According to PBEsol on HSE06 geometries, an O-site vacancy adjacent to substitutional Sr on the Zr site in monoclinic zirconia (charge -1, spin 1/2, on the O site with 3 Zr at a mean 2.09 Å, about C1 symmetry, nucleus: O with 3 Zr at 2.07 to 2.15 Å, 2.15 Å from the atom with the most spin) has an isotropic part of the ¹⁷O hyperfine tensor of -5.12 MHz, an anisotropic part b of the ¹⁷O hyperfine interaction (A∥ = a<sub>iso</sub> + 2b) of -1.97 MHz and an atomic spin population (Voronoi partitioning) of 0.035 electrons. According to r2SCAN on HSE06 geometries, substitutional Sc on the Hf site adjacent to substitutional Mg on the Hf site in o-hafnium oxide (space group Pca2<sub>1</sub>, No. 29) (charge 0, spin 1/2, about C1 symmetry, nucleus: O with 2 Hf at 2.12 to 2.16 Å and 1 Mg at 2.43 Å, with the most spin) (remark: a lower, rearranged state exists; the electron may be partly the host's own; in a test radical the isotropic part was over 25% off the all-electron value) has an isotropic part of the ¹⁷O hyperfine tensor of -86.8 MHz and an anisotropic part b of the ¹⁷O hyperfine interaction (A∥ = a<sub>iso</sub> + 2b) of -110 MHz. At the PBEsol on HSE06 geometries level, substitutional Y on the Al site adjacent to substitutional Mg on the Al site in α-alumina (charge +1, spin 1, about C1 symmetry, nucleus: O with 3 Al at 1.89 to 1.95 Å, 1 O at 2.16 Å and 1 Mg at 2.41 Å, 2.76 Å from the atom with the most spin) shows an isotropic part of the ¹⁷O hyperfine tensor of -18.1 MHz, an anisotropic part b of the ¹⁷O hyperfine interaction (A∥ = a<sub>iso</sub> + 2b) of -38.0 MHz, an electric quadrupole interaction constant eQV_zz/h of O-17 of -6.62 MHz and an atomic spin population (Voronoi partitioning) of 0.493 electrons. At the HSE06 level, substitutional N on the O site adjacent to substitutional Ag on the Zn site in wurtzite zinc oxide (charge 0, spin 1, about C1 symmetry, nucleus: O with 3 Zn at 1.95 to 1.96 Å and 1 Ag at 2.15 Å, 3.57 Å from the atom with the most spin) (remark: the ground state is unsure) shows an isotropic part of the ¹⁷O hyperfine tensor of -11.0 MHz, an anisotropic part b of the ¹⁷O hyperfine interaction (A∥ = a<sub>iso</sub> + 2b) of -7.90 MHz, an electric quadrupole interaction constant eQV_zz/h of O-17 of -0.96 MHz, an asymmetry parameter η of 0.11, an atomic spin population (Voronoi partitioning) of 0.113 electrons and an integrated s spin density inside the atomic PAW sphere of 0.004 electrons. According to r2SCAN on HSE06 geometries, Fe on Ga's site next to S on O's site in β-Ga2O3 (space group C2/m) (charge +2, spin 5/2, on the O site with 3 Ga at a mean 1.91 Å and the Ga site with 6 O at a mean 2.00 Å, about C1 symmetry, nucleus: O with 2 Ga at 1.85 to 1.87 Å and 1 Fe at 1.94 Å, 1.94 Å from the atom with the most spin) (remark: in a test radical the isotropic part was over 25% off the all-electron value) has an isotropic part of the ¹⁷O hyperfine tensor of -17.2 MHz and an anisotropic part b of the ¹⁷O hyperfine interaction (A∥ = a<sub>iso</sub> + 2b) of 1.85 MHz. At the PBEsol on HSE06 geometries level, substitutional Ni on the Ge site in rutile germanium dioxide (space group P4<sub>2</sub>/mnm, No. 136) (charge -1, spin 1/2, about D2h symmetry, nucleus: O with 2 Ge at 1.81 Å and 1 Ni at 2.00 Å, 2.0 Å from the atom with the most spin, mean of 2 alike) shows an isotropic part of the ¹⁷O hyperfine tensor of -99.3 MHz, an anisotropic part b of the ¹⁷O hyperfine interaction (A∥ = a<sub>iso</sub> + 2b) of -12.9 MHz, an electric quadrupole interaction constant eQV_zz/h of O-17 of 7.74 MHz and an atomic spin population (Voronoi partitioning) of 0.082 electrons. According to HSE06, substitutional N on the O site adjacent to substitutional Mg on the Hf site in HfZrO<sub>4</sub> (HZO) (space group Pc, No. 7) (polar orthorhombic phase, Hf and Zr in alternate (001) planes, charge +2, spin 1/2, on the O site with 2 Hf and 1 Zr at a mean 2.11 Å, about C1 symmetry, nucleus: O with 2 Hf at 2.12 to 2.21 Å and 2 Zr at 2.13 to 2.29 Å, 2.56 Å from the atom with the most spin) has an isotropic part of the ¹⁷O hyperfine tensor of -5.70 MHz, an anisotropic part b of the ¹⁷O hyperfine interaction (A∥ = a<sub>iso</sub> + 2b) of -2.85 MHz, an electric quadrupole interaction constant eQV_zz/h of O-17 of -1.35 MHz, an asymmetry parameter η of 0.23, an atomic spin population (Voronoi partitioning) of 0.016 electrons and an integrated s spin density inside the atomic PAW sphere of 0.001 electrons. At the r2SCAN on HSE06 geometries level, substitutional Co on the La site in hexagonal lanthanum oxide (space group P-3m1, No. 164) (charge -1, spin 3/2, about C3v symmetry, nucleus: O with 1 Co at 2.08 Å and 4 La at 2.33 to 3.24 Å, 2.08 Å from the atom with the most spin) (remark: in a test radical the isotropic part was over 25% off the all-electron value) shows an isotropic part of the ¹⁷O hyperfine tensor of -12.6 MHz and an anisotropic part b of the ¹⁷O hyperfine interaction (A∥ = a<sub>iso</sub> + 2b) of -3.07 MHz. According to PBEsol on HSE06 geometries, a Cu interstitial defect adjacent to substitutional Ga on the Si site in alpha-quartz silica (charge +1, spin 1/2, about C1 symmetry, nucleus: O with 2 Si at 1.63 to 1.66 Å and 1 Cu at 2.37 Å, 2.37 Å from the atom with the most spin) has an isotropic part of the ¹⁷O hyperfine tensor of -10.9 MHz, an anisotropic part b of the ¹⁷O hyperfine interaction (A∥ = a<sub>iso</sub> + 2b) of -5.45 MHz, an electric quadrupole interaction constant eQV_zz/h of O-17 of -4.56 MHz and an atomic spin population (Voronoi partitioning) of 0.030 electrons. According to r2SCAN on HSE06 geometries, vanadium (V, which isn't a vacancy) on Ti's site in rutile TiO2 (space group P42/mnm) (charge -1, spin 1, about D2h symmetry, nucleus: O with 2 Ti at 1.89 to 1.92 Å and 1 V at 2.01 Å, 2.01 Å from the atom with the most spin, mean of 4 alike) (remark: in a test radical the isotropic part was over 25% off the all-electron value) has an isotropic part of the ¹⁷O hyperfine tensor of 1.72 MHz and an anisotropic part b of the ¹⁷O hyperfine interaction (A∥ = a<sub>iso</sub> + 2b) of -1.03 MHz.